Q: What does HSE06 give for In on Ga's site next to Zn on Ga's site in wurtzite GaN (P63mc) (remark: shallow levels aren't counted)?
A: The highest stable charge state is 0 e and the minimum stable defect charge q is -1 e.

Q: What does HSE06 give for Sr on Hf's site next to Y on Hf's site in HfO2 (Pca21) (remark: the host may rearrange around Sr_Hf–Y_Hf(+2); shallow levels aren't counted)?
A: The highest stable charge state is 2 e.

Q: What does HSE06 give for the Ga-Sc pair (Ga<sub>Zr</sub>–Sc<sub>Zr</sub>) in monoclinic O<sub>2</sub>Zr (remark: the host may rearrange around Ga_Zr–Sc_Zr(0); shallow levels aren't counted)?
A: The highest stable charge state is 0 e.

Q: What does HSE06 give for Al on Si's site next to F on O's site in α-quartz SiO2 (P3221) (remark: shallow levels aren't counted)?
A: The highest stable charge state is 1 e and the minimum stable defect charge q is -2 e.

Q: What does HSE06 give for the Se-Zn pair (Se<sub>Si</sub>–Zn<sub>Si</sub>) in Si (remark: shallow levels aren't counted)?
A: The highest stable charge state is 1 e and the minimum stable defect charge q is 0 e.

Q: What does HSE06 give for the Mg-H pair (Mg<sub>Si</sub>–H<sub>i</sub>) in 4H-CSi (P6<sub>3</sub>mc, #186) (remark: shallow levels aren't counted)?
A: The highest stable charge state is 1 e and the minimum stable defect charge q is -1 e.

Q: What does HSE06 give for Ca on Al's site next to Y on Al's site in wurtzite AlN (P63mc) (remark: shallow levels aren't counted)?
A: The highest stable charge state is 1 e and the minimum stable defect charge q is -1 e.